| Compound | Case | Functional | Remark | Result |
|---|---|---|---|---|
| chlorine-terminated Si(110) surface | reaction H2(g) + Cl* → H* + HCl(g) (exchange with a surface group; the two bonds swap partners) at a surface Si atom, 1.25 nm² cell | ωB97M-V//r²SCAN+rVV10 | not checked against measurements; a higher saddle may lie on the way; includes the strain of a crowded layer | activation energy from the adsorbed state 2.10 eV; saddle-point energy relative to the separated reactants 2.05 eV; reverse reaction barrier relative to the adsorbed product state 1.97 eV |
| amorphous HfO2 surface bearing 6.7 OH groups per nm² | reaction MoCl5 → MoCl4* + Cl*, 1.19 nm² cell | HSE06-D3(BJ)//r²SCAN+rVV10 | r2SCAN+rVV10 missed its lab check on barriers; includes a rearrangement of the surface; one patch of a glass that a learned potential made; other bonds change too | activation barrier from the adsorbed state 0.20 eV |